Calculated properties

We ran HSE on substitutional Ag on the S site in freestanding 2H-WS₂ monolayer (remark: a lower bound, as the guest's own compounds aren't counted; not checked against measurements) and found that its formation energy of the neutral defect under W-rich conditions, with μ_Ag referenced to fcc Ag is 2.32 eV and its formation energy of the neutral defect under S-rich conditions, with μ_Ag referenced to fcc Ag is 3.69 eV.
We ran HSE on a double N substitution at adjacent upper and lower S sites of an isolated 2H-MoS₂ monolayer (remark: a lower bound, as the guest's own compounds aren't counted; not checked against measurements) and found that its E_f (q = 0, Mo-rich, μ_N from N₂ gas) is 0.94 eV and its E_f (q = 0, S-rich, μ_N from N₂ gas) is 3.87 eV.
When the cross-layer Cl_SeV_Se complex in suspended monolayer 2H-WSe₂ is calculated with rev-vdW-DF2 (remark: not checked against measurements), the E_form (neutral, Cl₂(g) and Se(s) reservoirs) is 3.10 eV.